Simulation summary

According to rev-vdW-DF2, the reaction N2H4* + I* → NH2NH* + HI* on Mo(111) (remark: not checked against measurements) has a reaction energy with each species adsorbed separately of 1.28 eV.